{"compound": "bare Ru(0001)", "system": "surface Ru atom (bonded to 9 Ru, and to C of the adsorbate; level with the adsorbate-free surface's top heavy atom; one of 3 alike) beside the adsorbed product of the step Ru(dmbd)(CO)3 → Ru(dmbd)(CO)2* + CO* (dmbd = 2,3-dimethylbutadiene), coverage 0.99 per nm²", "method": "PBEsol ΔSCF on r2SCAN+rVV10 geometries", "remark": "its lab check passed, but had no case like this; the product may have lower forms", "binding energy E_b of the ruthenium 3d5/2 level with respect to the Fermi energy after calibration to one experimental line [eV]": 279.62, "Ru 3d5/2 BE shift from the substrate signal [eV]": -0.37}